Simulation summary

Compound  Space group  Functional  Remark  Formation energy [eV per atom]  observed
NaSrN  Cmcm  PBEsol+D3(BJ)  doubtful: it includes the strain energy of another functional's geometry  -0.10  -
MgPd2Ga  P63/mmc  r2SCAN  -  -0.64  -
scheelite VLuO4  -  r²SCAN+D3(BJ)-ATM  -  -3.25  -
Cs2HgSiSe4  I-42m  BLYP  -  -0.92  -
CaF2-type NiSi2  -  RPA@r²SCAN  -  -0.23  formation enthalpy -20.7 kcal/mol (CaF2 type)
AlTi2ZrB  P4/mmm  LDA  -  -0.35  -
W2NiPt  Pmmm  optB88-vdW  -  -0.07  -
RbCs3Te2  P-4m2  r²SCAN+D3(BJ)  -  -1.23  -
Cu2LuLaO2Te2  P4mm  MACE-MPA-0 (machine-learned potential)  -  -1.90  -
SrAl4  I4/mmm  LDA  -  -0.25  -
AlScN2  Pmmn  rev-vdW-DF2  doubtful: it includes the strain energy of another functional's geometry  -1.75  -
SnBa2S4  P21/m  r²SCAN+SOC  -  -1.70  -
K5H4Cl  Immm  SOGGA  -  -0.52  -
LaCaCu2Ga2  P-3m1  HSE06  doubtful: it includes the strain energy of another functional's geometry  -0.40  -
YScCSe  P-3m1  PBEsol  -  -1.20  -
Zn2Mg3STe4  Cm  PET-MAD-S 1.6 (machine-learned potential)  -  -0.97  -
CsH2I  Pmmn  SevenNet-0+D3(BJ) (machine-learned potential)  doubtful: it relaxed to a cell whose proportions differ from the given one's by over 8%  -0.89  -
IrKF6  R-3m  PBEsol  -  -1.93  -
Cd2Ca3Sb4  C2/m  PET-OMat-S (machine-learned potential)  -  -0.65  -
SrCu2Ge  R-3m  r2SCAN  -  -0.29  -
Ga3K4BC4  Imm2  HSE06  -  0.52  -
SnHg4Se4Te  R3m  rVV10  -  -0.13  -
Ti2PtNiGe2  R3m  PBEsol  -  -0.80  -
Ga4In2P3Sb3  P3m1  PBEsol  -  -0.13  -